Computed values

We ran PBEsol ΔSCF on r²SCAN geometries on La on Hf's site next to Y on Zr's site in HfZrO4 (space group Pc) (polar orthorhombic phase, Hf and Zr in alternate (001) planes, charge 0, atom: Y with 7 O at 2.19 to 2.35 Å, part of the defect) (remark: such values missed their lab check, which had only other elements) and found that its Y 3d core-level binding energy shift relative to substitutional Y on the Hf site in charge state -1 is 0.27 eV.
We ran HSE06 ΔSCF on r²SCAN geometries on a defect pair of Hf replacing Y and interstitial O (Hf_Y–Oᵢ) in cubic Y₂O₃ (space group Ia-3) (charge -1, on the Y site with 6 O at 2.25 to 2.33 Å, atom: Y with 7 O at 2.24 to 2.46 Å, 2.3 Å from the defect) (remark: such values missed their lab check, which had only other elements) and found that its Y 3d BE shift referenced to the same crystallographic site in the pristine host is -0.36 eV and its Y 3d BE shift referenced to the mean over Y sites in the pristine host is -0.39 eV.